DFT results

* Zn2Be4SeS5 in Cm: DFT-HSE06 valence-band N_v*K* at the HSE06 level 1.1, HSE06 hole effective mass along the lightest direction 0.35 m₀, HSE06 hole effective mass along the heaviest direction 1.40 m₀, assured p-type complexity factor at the HSE06 level 1.1, assured HSE06 hole DOS effective mass 0.72 m₀
* CuAlTe2 in I-42d: DFT-HSE06 valence-band N_v*K* at the HSE06 level 1.1, HSE06 hole effective mass along the lightest direction 0.43 m₀, HSE06 hole effective mass along the heaviest direction 0.53 m₀, minimum vertical separation between the two highest valence bands near the VBM (HSE06) 0.01 eV, assured p-type complexity factor at the HSE06 level 1.1, assured HSE06 hole DOS effective mass 0.52 m₀